B2 Ir3 Yb1 [P6/mmm]
functional: r2SCAN
intraband plasma frequency: 3.06 eV
rms electron group velocity at EF: 2.29 ×10⁵ m/s
ρ·λ: 20.3 ×10⁻¹⁶ Ω m²
minimum plasma frequency: 3.03 eV
maximum Drude plasma frequency: 3.07 eV
ρλ along the most favorable axis: 17.1 ×10⁻¹⁶ Ω m²